DFT results

## β-Si3N4 in P63/m, interstitial Si, charge +3, spin 1/2, about Cs symmetry, nucleus: N with 3 Si at 1.74 to 1.76 Å, 1.74 Å from the atom with the most spin
DD-PBE0 on HSE06 geometries results
a_iso(¹⁴N): 10.5 MHz
¹⁴N dipolar HFCC A_dip (A∥ = A_iso + 2A_dip): 8.27 MHz
quadrupolar coupling constant C_Q for nitrogen-14: -1.71 MHz
local spin population from Voronoi analysis: 0.143 electrons

## wurtzite GaN in P63mc, F_i-F_i associate, charge -1, spin 1/2, about Cs symmetry, nucleus: N with 4 Ga at 1.92 to 1.97 Å, 2.69 Å from the atom with the most spin, mean of 2 alike
PBEsol on HSE06 geometries results
a_iso(¹⁴N): 8.68 MHz
¹⁴N dipolar HFCC A_dip (A∥ = A_iso + 2A_dip): 3.22 MHz
quadrupolar coupling constant C_Q for nitrogen-14: -0.46 MHz
local spin population from Voronoi analysis: 0.059 electrons

## wurtzite AlN in P63mc, interstitial H next to interstitial N, charge +1, spin 1/2, about C1 symmetry, nucleus: N with 4 Al at 1.85 to 1.90 Å, 2.77 Å from the atom with the most spin
r2SCAN on HSE06 geometries results
remark: in a test radical the isotropic part was over 25% off the all-electron value
a_iso(¹⁴N): 4.49 MHz
¹⁴N dipolar HFCC A_dip (A∥ = A_iso + 2A_dip): 1.56 MHz

## Si2N2O in Cmc21, vacancy of O next to a vacancy of Si, charge -1, spin 1/2, about C1 symmetry, nucleus: N with 3 Si at 1.71 to 1.76 Å, 2.66 Å from the atom with the most spin
DD-PBE0 on HSE06 geometries results
a_iso(¹⁴N): 8.27 MHz
¹⁴N dipolar HFCC A_dip (A∥ = A_iso + 2A_dip): 2.34 MHz
quadrupolar coupling constant C_Q for nitrogen-14: -2.23 MHz
local spin population from Voronoi analysis: 0.039 electrons

## h-BN in P63/mmc, interstitial H next to interstitial H, at the measured lattice, charge +1, spin 1/2, about Cs symmetry, nucleus: N with 3 B at 1.44 to 1.46 Å, 2.16 Å from the atom with the most spin, mean of 2 alike
r2SCAN on HSE06 geometries results
remark: this charge is never the stable one; in a test radical the isotropic part was over 25% off the all-electron value
a_iso(¹⁴N): 14.6 MHz
¹⁴N dipolar HFCC A_dip (A∥ = A_iso + 2A_dip): 8.13 MHz

## anatase TiO2, N_O-H_i associate, charge +1, spin 1/2, about Cs symmetry, nucleus: N with 1 H at 1.03 Å and 3 Ti at 2.07 to 2.47 Å, part of the defect and with the most spin
DD-PBE0 on HSE06 geometries results
remark: this charge is never the stable one
a_iso(¹⁴N): 21.4 MHz
¹⁴N dipolar HFCC A_dip (A∥ = A_iso + 2A_dip): 37.4 MHz
quadrupolar coupling constant C_Q for nitrogen-14: 4.98 MHz
local spin population from Voronoi analysis: 0.752 electrons